Computed values

* bcc Fe [Im-3m], V_Fe, in the lowest form on its migration path: PBEsol change in total magnetic moment due to the defect -1.7 Bohr magnetons
* methylated amorphous SiO2 as a model for SiOCH, with 2.8 Si–CH3 nm⁻² and 1.4 OH nm⁻², methanethiol adsorbed, 1.45 nm² cell: transition-state theory on ωB97M-V//r2SCAN+rVV10 (remark: not checked against measurements; one patch of a glass that a learned potential made; the slab may have a lower form) Arrhenius activation energy of molecular desorption at 250 °C 0.43 eV, base-10 logarithm of the rate constant for desorption of the intact molecule in s⁻¹ at 150 °C 10.4, base-10 logarithm of the rate constant for desorption of the intact molecule in s⁻¹ at 250 °C 11.4, base-10 logarithm of the rate constant for desorption of the intact molecule in s⁻¹ at 350 °C 12.1, base-10 logarithm of the rate constant for desorption of the intact molecule in s⁻¹ at 450 °C 12.5
* beta-Si3N4 [P63/m], Cr on Si's site, charge +1, spin 1/2, about Cs symmetry, nucleus: Si with 4 N at 1.72 to 1.76 Å, 3.11 Å from the atom with the most spin, mean of 2 alike: r2SCAN on HSE06 geometries (remark: the isotropic part lacks core polarization) isotropic HFCC of ²⁹Si -2.48 MHz, ²⁹Si anisotropic HFCC A_aniso (A∥ = A_iso + 2A_aniso) -0.61 MHz
* gas-phase protolysis Si(CH3)3(N(CH3)2) + CH3OH → Si(CH3)2(N(CH3)2)(OCH3) + CH4: ωB97X-D3(BJ) ΔS‡(298 K, 1 bar) relative to separated reactants on the singlet surface -181.1 J/(mol K), change in zero-point energy on going from the free reactants to the singlet transition state -2.0 kJ/mol
* rutile SnO2 [P4_2/mnm], Cu_i, in the lowest form on its migration path: r²SCAN (remark: not checked against measurements) relaxation volume for q = +1, EF at the VBM 9.9 Å³, charge-state +1 relaxation volume, Fermi level pinned to the conduction band edge 18.4 Å³
* H–Si(111) (one H on each surface Si), ordered monolayer of the alkene C4H8 (Si-H* + R-CH=CH2 → Si-CH2CH2R*, R = ethyl), 3.13 molecules per nm², 2 per cell: optB88-vdW on rev-vdW-DF2 geometries (remark: this kind of calculation missed its lab check; such changes were mostly too negative) surface-dipole contribution to the work function change on coating (vacuum-level step, no band bending) -0.63 eV
* wurtzite Ga0.75Sc0.25N with B on 4.17% of the cation sites, stress-free, one quasi-random Ga34Sc12B2N48 cell: PBEsol (remark: the same calculation in HSE06 missed its lab check) calculated energy gap (counting any defect levels) 2.44 eV
* fcc Cu Σ11 (332)[1-10] symmetric tilt grain boundary containing Co solute, substituting on the most compressed Cu site, one solute atom per 1.20 nm²: r²SCAN (remark: this method missed its lab check) dopant or impurity segregation energy, bulk Cu substitutional site as zero (negative if trapped) 0.00 eV